Computed values

Crystal & Space group & Case & Method & Remark & Calculated energy gap [eV] & measured \\
\hline
C₄H₉N₅ & C2/c & (001) biaxial strain, ε∥ = -1.5%, ε⊥ = 0 & r²SCAN & - & 5.64 & - \\
Mg₂Zn₅Se₂Te₅ & R3m & - & HSE06 & - & 1.53 & - \\
VZrS₂Se₂ & C2/m & - & HSE06 & - & 0.00 & - \\
AgInSe₂ & P1 & - & OFR2 & - & 0.00 & AgInSe2 (chalcopyrite, I-42d): band gap 1.2 eV (298 K) \\
SrPd₂Si₂ & P4/nmm & +3.38% [001]/[110] shear strain & HSE06 & - & 0.00 & - \\
CsYbS2 & P63/mmc & - & DD-PBE0 & 4f levels left out & 3.44 & - \\
NpSO₅ & - & ultrathin sheet, +3.6% in-plane biaxial strain & HSE06 & - & 3.00 & - \\
SrCaIrPtSn₄ & Amm2 & (001) biaxial strain, ε∥ = +1%, ε⊥ = 0 & HISS & - & 0.00 & - \\
AlGaV₂O₈ & Cm & - & TPSS & - & 2.33 & - \\
CaIrAu & Imma & - & HSE06 & - & 0.00 & - \\
La₂ScInO₆ & C2/m & - & evGW0@r2SCAN & - & 6.23 & - \\
In₅GaN₅As & Cm & - & HSE06 & - & 0.00 & - \\
PbZnTe2 & R3m & +2% biaxial strain in the (0001) plane, other dimensions held & DD-r2SCANH & - & 1.17 & - \\
RhAuCu₄ & Pmmm & (001) plane strained biaxially by +3% & PBEsol & - & 0.00 & - \\
TaZn & P4/nmm & - & HSE06 & - & 0.00 & - \\
Ag₈Li & P3̄m1 & uniaxially strained by -0.75% along [0001] & PBEsol & - & 0.00 & - \\